Computed values

Compound, Symmetry, Case, Functional, Remark, Result
an extra La atom in amorphous sp²-bonded BN, -, "charge +1, mean over cells", r2SCAN, the glass is a bond-switching model, Bader charge of La (at the start of migration) 2.02 e; net spin moment (at the start of migration) 0 μB; distance from La to its nearest atom (at the start of migration) 2.39 Å; strain energy of the glass (at the start of migration) 1.77 eV
hexagonal La2O3, -, "missing lanthanum atom, q = -3", r2SCAN, -, Bader charge of La (one atom 3.8 Å from the defect's centre) 2.06 e; Bader charge of La (mean over 4 atoms 3.9 Å from the defect's centre) 2.06 e; Bader charge of La (one atom 5.5 Å from the defect's centre) 2.07 e
Ir, Fm-3m, "vacancy-assisted lanthanum migration, substitutional on the Ir site, paired with V_Ir", r2SCAN, -, Bader charge of La (at the transition state) 1.33 e; magnetic moment of La (at the transition state) 0.0 μB; relaxation volume (at the transition state) 10.2 Å³; shortest La-Ir distance (at the transition state) 2.68 Å
single La impurity in OSG (SiCOH) with a CH3/Si ratio of 1, -, "in the +2 charge state, mean over the most stable site of each cell", r2SCAN, the glass is a bond-switching model, Bader charge of La 1.72 e; net spin moment 1 μB